DFT results

We ran DFT-r2SCAN on an O atom (bonded to 1 In, 1 Ga and 2 Zn; 3.84 Å from the defect) at interstitial H (charge -1; as H on metal; nearest metals Zn at 1.8 Å, In at 2.0 Å, Zn at 2.6 Å, Ga at 2.8 Å and Ga at 2.9 Å) in amorphous In-Ga-Zn oxide (In:Ga:Zn = 1:3:2) (remark: such values missed their lab check; a learned potential made the glass; usually not the lowest form at this charge) and found that its ¹⁷O QCC (C_Q) is 3.58 MHz and its asymmetry η_Q of the quadrupole coupling tensor is 0.75.

We ran DFT-r2SCAN on an O atom (neighbours Ga at 1.85 Å (which has 3 O), Zn at 2.01 Å (4 O), In at 2.33 Å (5 O), In at 2.46 Å (6 O); 2.61 Å from the defect) at an O vacancy holding one H (charge -1; as H on metal; the missing O was bonded to 1 Ga and 3 Zn; nearest metals Ga at 1.8 Å, Zn at 1.9 Å, Zn at 2.5 Å, Zn at 2.9 Å and Zn at 3.3 Å) in In-Ga-Zn oxide (amorphous, 2:1:3 metal atomic ratio) (remark: such values missed their lab check; a learned potential made the glass; it may ionize in a larger cell; metals trap two of the electrons, and in HSE06 such forms are almost never as stable as charge +1) and found that its ¹⁷O QCC (C_Q) is 3.77 MHz and its asymmetry η_Q of the quadrupole coupling tensor is 0.04.

We ran HSE06 on r2SCAN geometries on an O atom (bonded to 3 In; 2.78 Å from the defect) at an O vacancy (charge +2; the missing O was bonded to 2 In and 1 Ga; nearest metals In at 2.3 Å, Ga at 2.6 Å, In at 2.8 Å, Zn at 3.0 Å and In at 3.8 Å) in In-Ga-Zn oxide (amorphous, 4:1:1 metal atomic ratio) (remark: such values missed their lab check; a learned potential made the glass) and found that its ¹⁷O QCC (C_Q) is 5.91 MHz.

When an O atom (bonded to 3 Ga; 2.02 Å from the defect) at an O vacancy (charge 0; the missing O was bonded to 3 Ga; nearest metals Ga at 1.4 Å, Ga at 1.7 Å, Ga at 2.4 Å, Zn at 3.4 Å and Zn at 3.7 Å) in amorphous Ga-Zn oxide (Ga:Zn = 1:2) is calculated with LAK on r2SCAN geometries (remark: such values missed their lab check; a learned potential made the glass; includes a lasting rearrangement of the glass), the ¹⁷O QCC (C_Q) is 5.08 MHz.

We ran LAK on r2SCAN geometries on an O atom (bonded to 4 Zn; 3.94 Å from the defect) at an O vacancy holding two H (charge +2; as one H on metal and a hydroxyl; the missing O was bonded to 2 In and 2 Zn; nearest metals Zn at 1.9 Å, In at 2.2 Å, In at 2.5 Å, Zn at 2.6 Å and Ga at 3.3 Å) in In-Ga-Zn oxide (amorphous, 1:1:2 metal atomic ratio) (remark: such values missed their lab check; a learned potential made the glass; the sign means little, as η is near 1) and found that its ¹⁷O QCC (C_Q) is -2.04 MHz.

When an O atom (bonded to 3 In and 1 Zn; 4.00 Å from the defect) at an O vacancy holding one H (charge -1; as H on metal; the missing O was bonded to 4 In; nearest metals In at 1.9 Å, In at 2.0 Å, In at 2.3 Å, In at 2.9 Å and Zn at 3.7 Å) in amorphous In-Zn oxide (In:Zn = 5:1) is calculated with DFT-r2SCAN (remark: such values missed their lab check; a learned potential made the glass; it may ionize in a larger cell; metals trap two of the electrons, and in HSE06 such forms are almost never as stable as charge +1; the sign means little, as η is near 1), the ¹⁷O QCC (C_Q) is -1.73 MHz and the asymmetry η_Q of the quadrupole coupling tensor is 0.90.

We ran HSE06 on r2SCAN geometries on an O atom (bonded to 3 In and 1 Ga; 3.09 Å from the defect) at an O vacancy with one H 3.6 Å away (charge -1; as H on metal; the missing O was bonded to 3 In and 1 Ga; the metals nearest to the vacant site are Ga at 1.3 Å, In at 1.7 Å, In at 2.6 Å, In at 2.6 Å and In at 3.7 Å) in amorphous InGaO_x (In/Ga = 3/1) (remark: such values missed their lab check; a learned potential made the glass; metals trap two of the electrons, and in HSE06 such forms are almost never as stable as charge +1) and found that its ¹⁷O QCC (C_Q) is -2.71 MHz.

We ran HSE06 on r2SCAN geometries on an O atom (bonded to 1 In and 3 Zn; 3.16 Å from the defect) at interstitial H (charge -1; as H on metal; nearest metals In at 1.8 Å, Zn at 2.6 Å, In at 3.1 Å, Zn at 3.1 Å and Zn at 3.1 Å) in amorphous In-Zn oxide (In:Zn = 1:1) (remark: such values missed their lab check; a learned potential made the glass; usually not the lowest form at this charge) and found that its ¹⁷O QCC (C_Q) is -2.79 MHz.